Calculated properties

A Si atom (bonded to 3 O at 1.61 to 1.81 Å and 1 Si at 2.59 Å; 2.2 Å from the defect's centre; 2.0 Å into the amorphous SiO2 from the interface at the Si face (0001) of 4H-SiC) at an O vacancy with added 2 H (charge +2; 1.2 Å into the amorphous SiO2 from the interface at the Si face (0001) of 4H-SiC) in a stack of SiO2 on the (0001) and (000-1) surfaces of 4H-SiC was studied in r²SCAN ΔSCF on HSE06 geometries (remark: atoms' shifts narrowly missed their lab check; one small model of the interface; the passivant doesn't stay bonded at the defect; the frozen core made Si's shifts 12% too large in test molecules; includes this model's interface dipole), where its E_B(Si 2p) − ⟨E_B⟩(Si 2p inside defect-free 4H-SiC) equals 3.08 eV.